Simulation summary

[r2SCAN] ZnO:P (P6_3mc, N_P = 5.9×10²⁰ cm⁻³, substitutional on 1.39% of the Zn sublattice), ordered neutral dopants, r2SCAN lattice parameters of the pristine host, site symmetry 3m, spin-orbit coupling neglected (remark: not checked against measurements): band velocity relative to the undoped band's (corrected for the array's band folding, at the Fermi surface) = 0.99, spectral weight kept by the unfolded band (at the Fermi surface) = 94 %, share of the band on P (at the Fermi surface) = 0.4 %, share of the band on the replaced atom before doping (at the Fermi surface) = 0.6 %
[r2SCAN+rVV10] Ru(0001), with a quarter layer of O in hcp hollows (2×2), band of the bend of CH bonded to two C and Pt (the 6th highest in wavenumber of 7 such; 2 modes per cell) at the reacting site after the step Pt(MeCp)Me3 → Pt(MeCp)Me2* + Me*, 1.0 nm² cell (remark: such values missed their lab check in r2SCAN+rVV10; the product may have lower forms): harmonic wavenumber (intensity-weighted mean) = 879 cm-1, harmonic wavenumber with D in place of H = 685 cm-1
[HSE06 ΔSCF] amorphous InGaZn4O7 capped with amorphous Al2O3, O atom (bonded to 3 Zn at 1.96 to 2.04 Å and 1 In at 2.14 Å; 2.9 Å from the defect's centre; 2.8 Å into the amorphous InGaZn4O7 from the interface) at an O vacancy with added N (charge 0; spin moment 1 μB; 2.2 Å into the amorphous InGaZn4O7 from the interface) in a stack (remark: atoms' shifts narrowly missed their lab check; one small model of the interface; the mean of any spin-split line): core-level O 1s binding-energy shift (relative to the same atom without the defect) = -0.03 eV
[HSE06] bixbyite In2O3 (Ia-3), C on O's site next to Sn on In's site, charge 0, spin 1/2, on the In site with 6 O at a mean 2.18 Å, about C1 symmetry, nucleus: In with 5 O at 2.12 to 2.29 Å and 1 C at 2.40 Å, 2.4 Å from the atom with the most spin (remark: the isotropic part lacks core polarization): isotropic ¹¹⁵In hyperfine coupling a = 437 MHz, axial ¹¹⁵In hyperfine coupling b (A∥ = a + 2b) = 44.2 MHz
[RPBE//r2SCAN+rVV10] bulk CuCl2 (C2/m), etch reaction CuCl2(s) + 2 HNMe2(g) → Cu(NMe2)2(g) + 2 HCl(g) (remark: only r2SCAN+rVV10 has a lab check's verdict): overall reaction energy per atom removed = 1.63 eV
[transition-state theory on r2SCAN+rVV10] amorphous SiO2 presenting 1.4 free OH per nm², ligand transfer O* + CF4 → O-CF3* + F*, which hands F to a top Si atom (originally bonded to 4 O), 1.45 nm^2 surface supercell (remark: not checked against measurements; a lower path may exist; one patch of a glass that a learned potential made; the site is in a strained three-membered ring; the surface is metastable, as it has a lower form): log10 of the rate of crossing the barrier in s⁻¹ (from the gas at 1 Torr, per free site, 150 °C) = -32.1, log10 of the rate of crossing the barrier in s⁻¹ (from the gas at 1 Torr, per free site, 250 °C) = -25.6, log10 of the rate of crossing the barrier in s⁻¹ (from the gas at 1 Torr, per free site, 350 °C) = -21.2, log10 of the rate constant of crossing the barrier in s⁻¹ (from the adsorbed state, 150 °C) = -25.1, log10 of the rate constant of crossing the barrier in s⁻¹ (from the adsorbed state, 250 °C) = -18.0, log10 of the rate constant of crossing the barrier in s⁻¹ (from the adsorbed state, 350 °C) = -13.2
[r2SCAN molecular dynamics] (2×1)-reconstructed Si0.5Ge0.5(100) surface with every dimer atom capped by a single Cl, one impact of a neutral 50 eV Ar atom, 75° off-normal incidence, trajectory 1.96 Å from Cl sitting 2.0 Å above the top and 1.78 Å from Cl sitting 1.9 Å above the top, 0 K substrate, depths referenced to the uppermost host atom, positive downward, negative above it (remark: one trajectory, not a mean): distance from the projectile to its nearest atom (at 0.8 fs) = 3.75 Å, distance from the projectile to its nearest atom (at 5 fs) = 3.58 Å, distance from the projectile to its nearest atom (at 9.2 fs) = 3.54 Å, distance from the projectile to its nearest atom (at 13.4 fs) = 3.61 Å, distance from the projectile to its nearest atom (at 17.6 fs) = 3.66 Å, distance from the projectile to its nearest atom (at 21.7 fs) = 3.58 Å
[PBEsol] diamond-cubic germanium (Fd-3m, no. 227), B_Ge-Bi_Ge complex, at the measured lattice, charge 0, C3v symmetry, local vibrational mode: the 2nd highest of 2: harmonic wavenumber (64-site cell, one k-point) = 473 cm-1
[r2SCAN+rVV10] fluorinated wurtzite ZnO(10-10), with 11.9 F per nm², Cl atom (bonded to 2 Zn of the surface) of reacted ZrCl4 (split into Cl3F2Zr (with F2 from the slab, on O and Zn) and Cl (on Zn)), coverage 0.75 per nm² (remark: the surface is metastable, as it has a lower form; other products may be lower): bond length Cl-Zn (to the surface) = 2.30 Å, height above the adsorbate-free surface's top heavy atom = 0.1 Å
[r2SCAN] amorphous In-Ga-Zn oxide (In:Ga:Zn = 2:1:3), Zn atom (bonded to 5 O; 2.55 Å from the defect) at interstitial H (charge -1; as H on metal; nearest metals In at 1.9 Å, In at 2.5 Å, In at 2.5 Å, Zn at 2.5 Å and Ga at 2.7 Å) (remark: not checked against measurements; a learned potential made the glass; usually not the lowest form at this charge; without the cell's charged background, about 0.2 eV higher per unit of positive charge; with the core hole its sign may differ): initial-state Zn 1s binding-energy shift (relative to its element's mean in the defect-free film) = 0.57 eV, initial-state Zn 1s binding-energy shift (relative to the same atom without the defect) = -0.16 eV
[r2SCAN on HSE06 geometries] rutile titanium(IV) oxide, Ir_Ti center, charge +2, spin 3/2, about D2h symmetry, nucleus: O with 3 Ti at 1.93 to 2.00 Å, 4.56 Å from the atom with the most spin, mean of 8 alike (remark: in a test radical the isotropic part was over 25% off the all-electron value): isotropic ¹⁷O hyperfine coupling a = -0.32 MHz, axial ¹⁷O hyperfine coupling b (A∥ = a + 2b) = -0.44 MHz
[r2SCAN+rVV10] freestanding ZrO2 membrane with (001) faces and 6 cation layers, derived from the polar oIII polymorph (Pca2_1), polar axis: c, cell area: 27 Å², positive face: N replaces O, negative face: H⁺ added, 1 of each per cell (remark: not checked against measurements; rough, as the bare film leaves this phase): energy change from the bare film (per pair of charges put on the faces, taking up NH3 and giving off H2O, negative if favorable) = 2.746 eV
[PBEsol] W (wolfram) (Im-3m, no. 229), Re randomly substituted for W, 25.0 defects per 100 lattice sites: shortest distance from Re to the nearest Re = 2.66 Å, shortest distance from Re to the nearest W = 2.61 Å, shortest distance from W to the nearest W = 2.65 Å
[PBEsol on rescaled r2SCAN geometries] NbAs (niobium monoarsenide) (I4_1md, no. 109), freestanding (112) thin film (t = 1.13 nm), 10-atomic-layer slab with inequivalent surfaces, ordered H overlayer adsorbed on the Nb-terminated top at a coverage of 3.2 atoms nm⁻², current in the [1-10] direction at 300 K (remark: not checked against measurements; functionals differ widely on its moments): ballistic conductance per width (Fermi level shifted by -0.2 eV) = 1.80 G₀/nm, ballistic conductance per width (Fermi level shifted by -0.1 eV) = 2.66 G₀/nm, ballistic conductance per width (Fermi level shifted by +0.1 eV) = 3.35 G₀/nm, ballistic conductance per width (Fermi level shifted by +0.2 eV) = 2.37 G₀/nm
[r2SCAN] ZrC (zirconium(IV) carbide) (Fm-3m, no. 225), In diffusion by exchange with a vacancy, substitutional on the C site, paired with V_C: Bader charge of In (at the transition state) = -0.38 e, magnetic moment of In (at the transition state) = 0 μB, relaxation volume (at the transition state) = 27.3 Å³, shortest In-C distance (at the transition state) = 2.20 Å, shortest In-Zr distance (at the transition state) = 2.62 Å
[r2SCAN] 4H-carborundum (P6_3mc, no. 186), Al_C center, k-type C site, M = 1 μB (q = +2), M = 2 μB (q = +1), metastable structure at q = +1 (remark: the same atoms are lower as another defect; the spin is unsure): mass-weighted displacement ΔQ between the charge states (+2/+1) = 4.06 amu^½ Å, largest displacement of an atom between the charge states (+2/+1) = 0.54 Å
[harmonic transition-state theory on optB88-vdW//rev-vdW-DF2] CH3OH* dissociation into CH3* and OH* on I-precovered Mo(321) (6.3 I/nm²), cell cross-section 1.11 nm^2 (remark: the same calculation in rev-vdW-DF2 missed its lab check on clean surfaces' barriers; a structure isn't fully relaxed; the program warned about an electronic state): log10 of the forward rate constant in s⁻¹ (200 °C) = 1.0, log10 of the forward rate constant in s⁻¹ (300 °C) = 3.3, log10 of the forward rate constant in s⁻¹ (400 °C) = 5.0, log10 of the backward rate constant in s⁻¹ (300 °C, per site at unit coverages) = -8.2, log10 of the reaction probability per collision from the gas (300 °C, if the layer doesn't block it) = -6.8
[HSE06] vanadium on Mo's site beside an adatom of H in free-standing monolayer 2H-MoS2 (remark: a charge is only barely stable; such values missed their lab check): transition level above valence band (0/-1) = 2.12 eV, transition level below conduction band (0/-1) = 0.10 eV, transition level relative to the vacuum level (0/-1) = -4.26 eV
[LAK ΔSCF on r2SCAN geometries] a-In–Ga–Zn–O with cation ratio In:Ga:Zn = 2:1:1, nearest metal to an H on metal at an O vacancy holding one H (charge +1) (remark: not checked against measurements; a learned potential made the glass; without the cell's charged background, about 0.2 eV higher per unit of positive charge; some sites include a lasting rearrangement of the glass): core-level In 3d binding-energy shift (relative to its element's mean in the defect-free film, mean over 9 sites where that is In) = 0.14 eV, core-level In 3d binding-energy shift (relative to its element's mean in the defect-free film, lowest of 9 sites where that is In) = -0.27 eV, core-level In 3d binding-energy shift (relative to its element's mean in the defect-free film, highest of 9 sites where that is In) = 0.36 eV, core-level In 3d binding-energy shift (relative to its element's mean in the defect-free film, mean over the 6 sites where it's bonded to 4 O and 1 H) = 0.18 eV, core-level In 3d binding-energy shift (relative to its element's mean in the defect-free film, mean over the 3 sites where it's bonded to 5 O and 1 H) = 0.07 eV, core-level Zn 2p binding-energy shift (relative to its element's mean in the defect-free film, mean over 7 sites where that is Zn) = 0.44 eV
[harmonic transition-state theory on RPBE//rev-vdW-DF2] bond-breaking step N2O* → N2* + oxygen adatom on iridium (111) with a preadsorbed CH2CHCH2 density of 2.9 nm⁻², cell cross-section 1.03 nm^2: log10 of the backward rate constant in s⁻¹ (300 °C, per site at unit coverages) = -4.5, log10 of the reaction probability per collision from the gas (300 °C, if the layer doesn't block it) = -6.3
[HSE06 on r2SCAN geometries] a-In–Ga–Zn–O with cation ratio In:Ga:Zn = 1:1:4, Ga atom (bonded to 4 O at 1.84 to 1.88 Å) (the lower in coupling of 2 such), quenched structure 6, no defects (remark: such values missed their lab check; a learned potential made the glass): quadrupole coupling C_Q of ⁷¹Ga = 10.3 MHz
[r2SCAN+rVV10//rev-vdW-DF2] HCOOH* → COOH* + H* step on an Rh(111) slab with 2.5 Me-amd per nm² already adsorbed, 1.57 nm² cell, Me-amd: N,N'-dimethylacetamidinate (remark: the same calculation in rev-vdW-DF2 missed its lab check on clean surfaces' barriers; the barrier may be too high, as the path starts above the reactants' lowest state; any barrier to entering the layer is left out; the slab's lower magnetic state isn't used): energy of the transition state relative to the gas-phase reactant = -0.75 eV
[r2SCAN] monoclinic HfO2 (P21/c), C on O's site next to Y on Hf's site, charge +3, on the O site with 3 Hf at 2.04 to 2.14 Å: Bader charge of O (mean over 2 atoms 3.7 Å from the defect's centre) = -1.33 e, Bader charge of O (one atom 4.3 Å from the defect's centre) = -1.32 e, Bader charge of Hf (one atom 4.4 Å from the defect's centre) = 2.65 e, Bader charge of O (one atom 4.5 Å from the defect's centre) = -1.33 e, Bader charge of O (one atom 4.8 Å from the defect's centre) = -1.35 e
[HSE06] cubic Y2O3 (Ia-3), Ge on Y's site next to N on O's site, charge +3, spin 1/2, on the Y site with 6 O at a mean 2.28 Å, about C1 symmetry, nucleus: Y with 6 O at 2.18 to 2.42 Å, 3.3 Å from the atom with the most spin (remark: the isotropic part lacks core polarization): isotropic ⁸⁹Y hyperfine coupling a = -6.29 MHz, axial ⁸⁹Y hyperfine coupling b (A∥ = a + 2b) = -1.13 MHz